Computed values

r2SCAN+rVV10 run on ZrSiTe (P4/nmm, no. 129), +1% equibiaxial strain in (100), other strain components zero finished: lowest optical phonon frequency at Γ (imaginary shown as negative) = 69.95 1/cm
r²SCAN run on LaYAl₂O₆ (P4/mmm, no. 123) finished: lowest optical phonon frequency at Γ (imaginary shown as negative) = -149.5 1/cm
optB88-vdW run on AgAuSe (Cmcm, no. 63), in the unit cell of AgAuS (remark: doubtful: it relaxed to a cell whose proportions differ from the given one's by over 8%) finished: lowest optical phonon frequency at Γ (imaginary shown as negative) = -49.80 1/cm
PBEsol run on ThPd2Si2 (I4/mmm), +2.4% biaxial strain in the (001) plane, other dimensions held finished: lowest optical phonon frequency at Γ (imaginary shown as negative) = 85.69 1/cm
GFN1-xTB (tight binding) run on GeSi₂ (Imm2, no. 44) finished: lowest optical phonon frequency at Γ (imaginary shown as negative) = 87.18 1/cm
PET-MAD-S 1.6 (machine-learned potential) run on hcp Li (P63/mmc), +1% uniaxial strain along [11-20] finished: lowest optical phonon frequency at Γ (imaginary shown as negative) = 127.8 1/cm
PET-OMat-S (machine-learned potential) run on h-MgO (P63/mmc), -2.4% biaxial strain in the (11-20) plane finished: lowest optical phonon frequency at Γ (imaginary shown as negative) = 283.2 1/cm
PET-MAD-S 1.6 (machine-learned potential) run on ZrTi₂N₃ (I4/mmm, no. 139), (001) plane strained biaxially by +1% finished: lowest optical phonon frequency at Γ (imaginary shown as negative) = 160.7 1/cm
r²SCAN run on ZnGaAlSe4 (I-4), at 2 GPa finished: lowest optical phonon frequency at Γ (imaginary shown as negative) = 83.46 1/cm, direction-averaged optical dielectric constant = 6.279, zero-frequency electronic refractive index (directional average) = 2.506, optical anisotropy Δn (n_e − n_o) = 0.023
PBE run on Pb₂TiSnO₆ (P4/mmm, no. 123) finished: lowest optical phonon frequency at Γ (imaginary shown as negative) = -212.4 1/cm
EAM (force field) run on CoCu2 (P-3m1) finished: lowest optical phonon frequency at Γ (imaginary shown as negative) = 94.31 1/cm
PBEsol run on Cs₃BrI₂ (P4/mmm, no. 123), +1.5% equibiaxial strain in (001), other strain components zero finished: lowest optical phonon frequency at Γ (imaginary shown as negative) = 23.04 1/cm
PBE run on SrCu₂O₂ (I4₁/amd, no. 141), (001) plane strained biaxially by -0.8% finished: lowest optical phonon frequency at Γ (imaginary shown as negative) = 56.12 1/cm, direction-averaged optical dielectric constant = 5.919, zero-frequency electronic refractive index (directional average) = 2.433
GFN1-xTB (tight binding) run on Ge₅Si (P3m1, no. 156), pressurized to 0.5 GPa finished: lowest optical phonon frequency at Γ (imaginary shown as negative) = 47.69 1/cm
LDA run on MgPbSSe (P3m1, no. 156) finished: lowest optical phonon frequency at Γ (imaginary shown as negative) = 24.39 1/cm
PET-MAD-S 1.6+D3(BJ) (machine-learned potential) run on GaTe, ultrathin sheet, uniaxial strain of +2% in the sheet plane, transverse to the shortest primitive vector finished: lowest optical phonon frequency at Γ (imaginary shown as negative) = 44.63 1/cm